With HSE06-D3(BJ)//r2SCAN+rVV10, we obtain for the etch step *Al + *NH2 + HCl(g) → *Al-Cl + NH3(g) (HCl turning NH2 into NH3) on AlN(0001) with a mixed 3:1 NH2:NH3 termination covering all outermost Al atoms (1.00 nm² cell) (remark: not checked against measurements; the polar slab has an unscreened field) a ΔE on going from isolated reactants to isolated products at the preferred site among those tested of -1.14 eV and a reaction energy from separated reactants to adsorbed products of -1.07 eV.
Calculations on the reaction HfCp(NMe2)3 → Hf(C5H5)(NMe2)2* + NMe2* (HfCp(NMe2)3 = (cyclopentadienyl)tris(dimethylamido)hafnium) at a full inhibitor layer of isopropanol (bound by iPrOH → C3H7O* + ½ H2; 4.0 per nm²), less one molecule per cell, on W(110) (clean surface) (1.48 nm² cell) with rev-vdW-DF2//r2SCAN+rVV10 (remark: not checked against measurements; an unconfirmed saddle; the inhibitors move aside, over an unknown barrier) yield a transition-state energy relative to the separated reactants of 1.99 eV, an activation energy from the adsorbed state of 2.62 eV and a transition-state energy difference between the inhibited and uninhibited surfaces (inhibited − uninhibited, each at its best site) of 4.37 eV.
Calculations on Mg replacing Hf in monoclinic HfO2 (charge -2) with DFT (r2SCAN) yield a Hf Bader charge (mean of 4 atoms, 3.4 Å from defect centre) of 2.64 e, a QTAIM charge of a single Hf atom 3.5 Å away from the defect centre of 2.65 e, a QTAIM charge of a single Hf atom 3.6 Å away from the defect centre of 2.64 e and a QTAIM charge of a single O atom 3.6 Å away from the defect centre of -1.30 e.
With PBEsol + Landauer transport, we obtain for the (11-23) twin boundary of MoP with the WC structure (remark: the same calculation in r2SCAN missed its lab check on pure metals' clean boundaries) a resistance–area product (RA) of 1.58 fΩ m², a mean probability of electron backscattering at the interface of 53.7 % and a G/A (Landauer) of 0.3404 ×10¹⁵ S/m².
With DD-PBE0, we obtain for O interstitial in amorphous In-Zn-O (In:Zn = 1:1) (at a site where it rests at charge 0 as a peroxide ion, with O bonded to Zn at 1.98 Å, Zn at 2.10 Å, In at 2.62 Å, and O bonded to Zn at 2.03 Å, In at 2.11 Å) (remark: a learned potential made the glass; not checked against measurements, and a related check on crystals missed; a single hole may be bound too weakly; one site in one model) an acceptor level (0/-1) below E_c of 0.20 eV, a double acceptor level (-1/-2) below E_c of 1.36 eV, an acceptor level (0/-1) above E_v of 2.33 eV and a double acceptor level (-1/-2) above E_v of 1.17 eV.
With DFT (r2SCAN), we obtain for a pair of substitutional Mo and Cl atoms on the Cu sublattice of Cu [Fm-3m, no. 225] (108-site supercell, 3.96 Å apart, on lattice sites 3.57 Å apart, sharing no host neighbours) (remark: this method missed its lab check on indium's pairs in Cu and Ag) a binding energy E_b (positive values indicate an attractive interaction) of -0.123 eV.
Calculations on the first transition state in the aqueous cleavage of the Si-H bond of Si(SiH3)2(OH)-H (a cluster model of silicon) by OH⁻ (3 further explicit waters, etchant at 1 mol/L, associative path; at this point: Si-O forms) with ωB97M-V/SMD//B3LYP-D4 yield a WBI(Si–H_leaving) of 0.83, an IAO charge on the central Si atom of 0.72 e, an IAO partial charge of the leaving hydrogen atom of -0.23 e and a bond order (Wiberg) of the nascent Si–O bond of 0.17.
With transition-state theory on r2SCAN+rVV10, we obtain for the reaction As-Se + H2O → As-OH + H-Se of one molecule with one As-Se bond in amorphous As2Se3 (at one 2.52 Å bond picked for a low transition state, with the attacked As bonded to 3 Se, and the leaving Se to 2 As at an angle of 87° to the bond) (remark: not checked against measurements; a learned potential made the glass; may be several orders of magnitude too high; no tunnelling or back reaction) a log10(k/s⁻¹) at 25 °C, with the molecule already next to the bond of 3.0.
Calculations on a single Cu adatom on one layer of pseudomorphic Ni on Ru(0001) with RPBE (remark: the same calculation in r2SCAN+rVV10 missed its lab check on metal adatoms; the added element's arrangement is assumed) yield an adatom adsorption energy E_ads (gas-phase atom as zero, negative if bound) of -2.573 eV.
With DFT (r2SCAN), we obtain for (Zn, Si)-codoped w-AlN with Zn on 8.33% and Si on 8.33% of cation sites (stress-free, one quasi-random Al40Zn4Si4N48 cell) (remark: not checked against measurements) a unit-cell edge length a of 3.105 angstrom and a c-axis lattice parameter of 4.995 angstrom.
With PBEsol on r2SCAN+rVV10 geometries, we obtain for a (111)-oriented SrTiO3/LaScO3 perovskite superlattice (3 and 1 cation planes in turn, stress-free, space group P1, pseudocubic axes a ≤ b ≤ c) (remark: not checked against measurements; its symmetry isn't settled) an average titanium Born charge along a of 6.46 e, a mean titanium dynamical effective charge along the b axis of 6.52 e, an average dynamical effective charge of titanium in the c direction of 6.40 e, an average scandium Born charge along a of 4.90 e, a mean scandium dynamical effective charge along the b axis of 4.85 e and an average dynamical effective charge of scandium in the c direction of 4.93 e.
With ωB97M-V/SMD//B3LYP-D4, we obtain for Al–O bond cleavage in Al(OH)2(H2O)-OAl(OH)2(H2O) (a cluster model of Al2O3) by H2O2 in aqueous solution with the reagent's O–O bond left intact (3 further explicit waters, etchant at 1 mol/L, a path on which the metal first binds the new group) (remark: this method missed its lab check; the change with temperature is unreliable; the metal has fewer neighbors than in many solids, so may react far more easily than its film; the metal may hold too few waters; ωB97M-V's barriers on metals are below measured ones; forms with a further bridge, which can be much lower, were left out) a Gibbs energy of activation at 80 °C taken as the largest increase from the reactants or any preceding minimum of 63.7 kJ mol⁻¹ and a log10 of the per-bond transition state theory rate in s⁻¹ at 80 °C in 1 M etchant of 3.4.